Task: estimate the DFT (r2SCAN) result for GeB2Te (I-42d, no. 122).
Answer: ε_elec from r2SCAN 11.27

Task: estimate the r2SCAN+rVV10 result for GeSi2As3 (Cm, no. 8).
Answer: magnetic moment 0.00 μB per atom

Task: estimate the G0W0 from r2SCAN result for ScTiN2 (R-3m).
Answer: G0W0 electron lifetime at 2 eV 2.5 fs, G0W0 electron inelastic scattering length at 2 eV 0.6 nm, G0W0 electron inelastic scattering length at 5 eV 0.5 nm, G0W0 quasiparticle lifetime of holes 2 eV below the Fermi level 7.2 fs and inelastic mean free path (IMFP) of 2 eV holes from G₀W₀ 4.0 nm

Task: estimate the DFT (r2SCAN) result for Rb12WO6 (R-3, no. 148).
Answer: average volume per atom 44.1 A^3/atom

Task: estimate the DFT (r2SCAN) result for MgVO3 (R3c, no. 161).
Answer: magnetic moment 0.20 μB per atom

Q: What does r2SCAN+rVV10 give for SrY3Te3I2 (P3m1)?
A: The average volume per atom is 33.3 A^3/atom.

Task: estimate the DFT (r2SCAN) result for the (010) facet of In3AsP2 (Imm2, no. 44).
Answer: γ_surf 0.65 J/m^2

Q: What does DFT (r2SCAN) give for the (102) facet of AgCuAl2S4 (I-42m, no. 121)?
A: The γ_surf is 0.54 J/m^2.

Task: estimate the isotropic Eliashberg theory in r2SCAN result for fluorite-type copper dialuminide (spin-orbit: if heavy).
Answer: T_c from the isotropic Eliashberg equations using r2SCAN with any SOC correction applied 0.0 K

In experiments on ScPO4 (I41/amd), the density is 3.7 g/cm³ (tetragonal).
Q: What does DFT (r2SCAN) give for zircon-type scandium(III) phosphate?
A: The mass density is 3.70 g cm⁻³, the energy relative to competing phases is -151 meV/atom and the E_coh per atom is 6.28 eV per atom.

Q: What does hybrid DFT (HSE06) give for Ba7SrBi4Al4O24 (P-43m, no. 215)?
A: The calculated energy gap is 1.27 eV.

Q: What does r2SCAN+rVV10 give for GaPHI (P3m1, no. 156)?
A: The calculated Kane energy at the minimum direct band gap is 0.51 eV.